1. Ga2AlBSb4 (P3m1): PET-OMat-S (machine-learned potential) heat of formation 0.1 eV per atom
2. Ba2Ca3Ge (R-3m): PET-MAD-S 1.6 (machine-learned potential) heat of formation -0.1 eV per atom
3. Pt2LiB (P-3m1): r2SCAN heat of formation -0.3 eV per atom
4. LiAg3I4 (I-42m): PET-OMAD-S (machine-learned potential) heat of formation -0.6 eV per atom